Within rSCAN, Au replacing Ag (Au_Ag) (9-fold site) in MgYAg (P31m, trigonal) (substituted fraction x = 1/9) is found to have an electronic DOS in a window of about ±0.4 eV centered on the Fermi energy of 0.792 states/eV per atom. Sn replacing Li (Sn_Li) in MnPd2Li (Fm-3m, cubic) (substituted fraction x = 1/8) was studied in r2SCAN (remark: doubtful), where its total magnetization of the cell equals 36.86 μB. The (111) surface of diamond-cubic Ge (Fd-3m) (16.6 Å film, hydrogen-capped) was studied in PBEsol (remark: doubtful: the gap is so narrow that the bands may be crossed or inverted), where its theoretical smallest direct gap equals 0.116 eV. Within PBE, a ZrTiNbN3(010) slab (Imm2, orthorhombic) (t_film = 8.9 Å) is found to have a work function φ of 2.7 eV. A neutral N vacancy (V_N) in willemite-II silicon nitride (Si-rich limit, 28-atom supercell) was studied in MACE-MPA-0+D3(BJ) (machine-learned potential), where its energy of formation equals 2.5 eV. Within PET-MAD-S 1.6 (machine-learned potential), Ir3Te5Se (Cm, monoclinic) is found to have an E_f of -0.4 eV atom⁻¹. Within HSE06, the (010) surface plane of AlNbO4 (aluminum niobate) (Pbcn, orthorhombic) (t_film = 11.3 Å) is found to have a theoretical VBM–CBM gap of 4.3 eV. Within SevenNet-l3i5 (machine-learned potential), Sn2Si4C5Ge (Cm, monoclinic) is found to have an E_f of 0.3 eV atom⁻¹. A sheet of Si5C3 was studied in PBEsol, where its electron affinity equals 3.6 eV. Within PET-OMat-S (machine-learned potential), MnGe (P213) is found to have a volume per atom of 14 A^3/atom. A neutral Al vacancy (V_Al) (4-fold site) in GaAlO3 (P1, triclinic) (30-atom supercell, referenced to the pure elements) was studied in PBEsol, where its energy of formation equals 12.4 eV. Ti2MnCo (P4/mmm, tetragonal) was studied in PBEsol, where its electronic DOS in a window of about ±0.2 eV centered on the Fermi energy equals 0.475 states/eV per atom, its mean carrier speed at the Fermi energy equals 2.593 10⁵ m/s, its Hill shear modulus equals 82.12 GPa, its Young's modulus (Voigt–Reuss–Hill average) equals 216.6 GPa, its elastic stiffness coefficient c11 equals 362.6 GPa and its elastic stiffness coefficient c12 equals 128.1 GPa.